First-principles data

When hexagonal HfCuGa (P6$_{3}$/mmc) (after r2SCAN structural relaxation) is calculated with DFT-HSE06 (remark: the lattice has imaginary phonons at 295 K in one or more functionals), the ballistic conductance per unit area across the (0001) plane is 0.656 ×10¹⁵ S/m², the ballistic conductance per unit area across the (10$\bar{1}$0) plane is 0.596 ×10¹⁵ S/m², the ballistic conductance per unit area across the (11$\bar{2}$0) plane is 0.611 ×10¹⁵ S/m² and the ballistic conductance per unit area across the (10$\bar{1}$1) plane is 0.655 ×10¹⁵ S/m².
We ran DFT-PBEsol on orthorhombic Y$_{3}$Rh$_{3}$Ga$_{8}$ (Immm) (r²SCAN geometry, a < b < c setting) and found that its ballistic conductance per unit area across the (001) plane is 0.282 ×10¹⁵ S/m², its ballistic conductance per unit area across the (100) plane is 0.385 ×10¹⁵ S/m², its ballistic conductance per unit area across the (010) plane is 0.413 ×10¹⁵ S/m², its ballistic conductance per unit area across the (110) plane is 0.392 ×10¹⁵ S/m², its ballistic conductance per unit area across the (101) plane is 0.384 ×10¹⁵ S/m² and its ballistic conductance per unit area across the (011) plane is 0.380 ×10¹⁵ S/m².
When T2-V$_{5}$SiB$_{2}$ (after r2SCAN structural relaxation) is calculated with DFT-HSE06, the ballistic conductance per unit area across the (001) plane is 0.497 ×10¹⁵ S/m², the ballistic conductance per unit area across the (100) plane is 0.425 ×10¹⁵ S/m², the ballistic conductance per unit area across the (110) plane is 0.419 ×10¹⁵ S/m², the ballistic conductance per unit area across the (101) plane is 0.438 ×10¹⁵ S/m² and the ballistic conductance per unit area across the (111) plane is 0.436 ×10¹⁵ S/m².
When hexagonal strontium digallide (P6/mmm) (after r2SCAN structural relaxation) is calculated with DFT-PBEsol, the ballistic conductance per unit area across the (0001) plane is 0.236 ×10¹⁵ S/m², the ballistic conductance per unit area across the (10$\bar{1}$0) plane is 0.416 ×10¹⁵ S/m², the ballistic conductance per unit area across the (11$\bar{2}$0) plane is 0.413 ×10¹⁵ S/m² and the ballistic conductance per unit area across the (10$\bar{1}$1) plane is 0.365 ×10¹⁵ S/m².
When tetragonal Cu$_{2}$As (P4/nmm) is calculated with LAK (remark: not checked against measurements), the ballistic conductance per unit area across the (001) plane is 0.590 ×10¹⁵ S/m², the ballistic conductance per unit area across the (100) plane is 0.769 ×10¹⁵ S/m², the ballistic conductance per unit area across the (110) plane is 0.764 ×10¹⁵ S/m², the ballistic conductance per unit area across the (101) plane is 0.713 ×10¹⁵ S/m², the ballistic conductance per unit area across the (111) plane is 0.737 ×10¹⁵ S/m² and the ⟨G/A⟩ in the ballistic limit, averaged over all plane normals is 0.712 ×10¹⁵ S/m².
When NaPd3O4 (Pm-3n) (r2SCAN structure) is calculated with DFT-r2SCAN, the ballistic conductance per unit area across the (001) plane is 0.321 ×10¹⁵ S/m², the ballistic conductance per unit area across the (110) plane is 0.353 ×10¹⁵ S/m² and the ballistic conductance per unit area across the (111) plane is 0.375 ×10¹⁵ S/m².
We ran LAK on hexagonal YZn$_{5}$ (P6/mmm) (after r2SCAN structural relaxation) and found that its ballistic conductance per unit area across the (0001) plane is 0.490 ×10¹⁵ S/m², its ballistic conductance per unit area across the (10$\bar{1}$0) plane is 0.491 ×10¹⁵ S/m², its ballistic conductance per unit area across the (11$\bar{2}$0) plane is 0.512 ×10¹⁵ S/m² and its ballistic conductance per unit area across the (10$\bar{1}$1) plane is 0.551 ×10¹⁵ S/m².
We ran LAK on tetragonal CaPt$_{2}$Ge$_{2}$ (P4/nmm) (after r2SCAN structural relaxation) and found that its ballistic conductance per unit area across the (001) plane is 0.168 ×10¹⁵ S/m², its ballistic conductance per unit area across the (100) plane is 0.663 ×10¹⁵ S/m², its ballistic conductance per unit area across the (110) plane is 0.664 ×10¹⁵ S/m², its ballistic conductance per unit area across the (101) plane is 0.616 ×10¹⁵ S/m² and its ballistic conductance per unit area across the (111) plane is 0.638 ×10¹⁵ S/m².
When L12 YPd$_{3}$ (after r2SCAN structural relaxation) is calculated with LAK, the ballistic conductance per unit area across the (001) plane is 0.414 ×10¹⁵ S/m², the ballistic conductance per unit area across the (110) plane is 0.447 ×10¹⁵ S/m² and the ballistic conductance per unit area across the (111) plane is 0.476 ×10¹⁵ S/m².
When D022 titanium trialuminide (TiAl3 prototype, Pearson symbol tI8) is calculated with DFT-PBEsol (remark: not checked against measurements), the ballistic conductance per unit area across the (001) plane is 0.499 ×10¹⁵ S/m², the ballistic conductance per unit area across the (100) plane is 0.550 ×10¹⁵ S/m², the ballistic conductance per unit area across the (110) plane is 0.491 ×10¹⁵ S/m², the ballistic conductance per unit area across the (101) plane is 0.545 ×10¹⁵ S/m², the ballistic conductance per unit area across the (111) plane is 0.502 ×10¹⁵ S/m² and the ⟨G/A⟩ in the ballistic limit, averaged over all plane normals is 0.523 ×10¹⁵ S/m².
When A15 Mo$_{3}$Sn is calculated with TASK (remark: not checked against measurements), the ballistic conductance per unit area across the (001) plane is 0.776 ×10¹⁵ S/m², the ballistic conductance per unit area across the (110) plane is 0.757 ×10¹⁵ S/m², the ballistic conductance per unit area across the (111) plane is 0.757 ×10¹⁵ S/m² and the ⟨G/A⟩ in the ballistic limit, averaged over all plane normals is 0.764 ×10¹⁵ S/m².
When PdAsSe (P213) (r2SCAN structure) is calculated with DFT-HSE06, the ballistic conductance per unit area across the (001) plane is 0.408 ×10¹⁵ S/m², the ballistic conductance per unit area across the (110) plane is 0.399 ×10¹⁵ S/m² and the ballistic conductance per unit area across the (111) plane is 0.409 ×10¹⁵ S/m².
We ran DFT-r2SCAN on Ir3Sn7 (Im-3m) (r2SCAN structure) and found that its ballistic conductance per unit area across the (001) plane is 0.0520 ×10¹⁵ S/m², its ballistic conductance per unit area across the (110) plane is 0.0501 ×10¹⁵ S/m² and its ballistic conductance per unit area across the (111) plane is 0.0504 ×10¹⁵ S/m².
We ran LAK on hexagonal CaHg$_{3}$ (P6$_{3}$/mmc) (after r2SCAN structural relaxation) and found that its ballistic conductance per unit area across the (0001) plane is 0.661 ×10¹⁵ S/m², its ballistic conductance per unit area across the (10$\bar{1}$0) plane is 0.568 ×10¹⁵ S/m², its ballistic conductance per unit area across the (11$\bar{2}$0) plane is 0.587 ×10¹⁵ S/m² and its ballistic conductance per unit area across the (10$\bar{1}$1) plane is 0.639 ×10¹⁵ S/m².
When hexagonal LaPd$_{2}$In (P6$_{3}$/mmc) (after r2SCAN structural relaxation) is calculated with DFT-r2SCAN, the ballistic conductance per unit area across the (0001) plane is 0.369 ×10¹⁵ S/m², the ballistic conductance per unit area across the (10$\bar{1}$0) plane is 0.593 ×10¹⁵ S/m², the ballistic conductance per unit area across the (11$\bar{2}$0) plane is 0.583 ×10¹⁵ S/m² and the ballistic conductance per unit area across the (10$\bar{1}$1) plane is 0.569 ×10¹⁵ S/m².
We ran DFT-PBEsol on L12 TiIr$_{3}$ (after r2SCAN structural relaxation) and found that its ballistic conductance per unit area across the (001) plane is 0.986 ×10¹⁵ S/m², its ballistic conductance per unit area across the (110) plane is 0.953 ×10¹⁵ S/m² and its ballistic conductance per unit area across the (111) plane is 0.969 ×10¹⁵ S/m².
We ran LAK on orthorhombic K$_{4}$P$_{3}$ (Cmcm) (r²SCAN geometry, a < b < c setting) (remark: without dispersion, so weakly bound layers or chains may lie too far apart) and found that its ballistic conductance per unit area across the (001) plane is 0.0553 ×10¹⁵ S/m², its ballistic conductance per unit area across the (100) plane is 0.184 ×10¹⁵ S/m², its ballistic conductance per unit area across the (010) plane is 0.0236 ×10¹⁵ S/m², its ballistic conductance per unit area across the (110) plane is 0.168 ×10¹⁵ S/m², its ballistic conductance per unit area across the (101) plane is 0.174 ×10¹⁵ S/m² and its ballistic conductance per unit area across the (011) plane is 0.0373 ×10¹⁵ S/m².
When orthorhombic NaBa$_{2}$O (Cmme) (r2SCAN-relaxed structure, a < c < b) is calculated with DFT-HSE06 (remark: without dispersion, so weakly bound layers or chains may lie too far apart), the ballistic conductance per unit area across the (001) plane is 0.143 ×10¹⁵ S/m², the ballistic conductance per unit area across the (100) plane is 0.179 ×10¹⁵ S/m², the ballistic conductance per unit area across the (010) plane is 0.196 ×10¹⁵ S/m², the ballistic conductance per unit area across the (110) plane is 0.193 ×10¹⁵ S/m², the ballistic conductance per unit area across the (101) plane is 0.180 ×10¹⁵ S/m² and the ballistic conductance per unit area across the (011) plane is 0.178 ×10¹⁵ S/m².
When orthorhombic LuAl (Pbcm) (relaxed using the r2SCAN functional, c the shortest axis and b the longest) is calculated with LAK, the ballistic conductance per unit area across the (001) plane is 0.407 ×10¹⁵ S/m², the ballistic conductance per unit area across the (100) plane is 0.249 ×10¹⁵ S/m², the ballistic conductance per unit area across the (010) plane is 0.276 ×10¹⁵ S/m², the ballistic conductance per unit area across the (110) plane is 0.268 ×10¹⁵ S/m², the ballistic conductance per unit area across the (101) plane is 0.346 ×10¹⁵ S/m² and the ballistic conductance per unit area across the (011) plane is 0.380 ×10¹⁵ S/m².
When LaOs4As12 (Im-3) (r2SCAN structure) is calculated with r²SCAN with spin–orbit coupling, the ballistic conductance per unit area across the (001) plane is 0.203 ×10¹⁵ S/m², the ballistic conductance per unit area across the (110) plane is 0.211 ×10¹⁵ S/m² and the ballistic conductance per unit area across the (111) plane is 0.217 ×10¹⁵ S/m².
We ran LAK on orthorhombic NbIr (Pmma) (structure optimized with r2SCAN, axes chosen so that a > c > b) and found that its ballistic conductance per unit area across the (111) plane is 0.986 ×10¹⁵ S/m².
We ran r²SCAN with spin–orbit coupling on tetragonal TlCu$_{2}$Se$_{2}$ (I4/mmm) (after r2SCAN structural relaxation) and found that its ballistic conductance per unit area across the (001) plane is 0.163 ×10¹⁵ S/m², its ballistic conductance per unit area across the (100) plane is 0.391 ×10¹⁵ S/m², its ballistic conductance per unit area across the (110) plane is 0.389 ×10¹⁵ S/m², its ballistic conductance per unit area across the (101) plane is 0.380 ×10¹⁵ S/m² and its ballistic conductance per unit area across the (111) plane is 0.385 ×10¹⁵ S/m².
When orthorhombic SrPtIn$_{2}$ (Cmcm) (r2SCAN-relaxed structure, a < c < b) is calculated with DFT-r2SCAN, the ballistic conductance per unit area across the (001) plane is 0.474 ×10¹⁵ S/m², the ballistic conductance per unit area across the (100) plane is 0.409 ×10¹⁵ S/m², the ballistic conductance per unit area across the (010) plane is 0.296 ×10¹⁵ S/m², the ballistic conductance per unit area across the (110) plane is 0.394 ×10¹⁵ S/m², the ballistic conductance per unit area across the (101) plane is 0.415 ×10¹⁵ S/m² and the ballistic conductance per unit area across the (011) plane is 0.442 ×10¹⁵ S/m².
We ran LAK on orthorhombic CaPtGe (Pnma) (relaxed using the r2SCAN functional, b the shortest axis and c the longest) and found that its ballistic conductance per unit area across the (111) plane is 0.458 ×10¹⁵ S/m².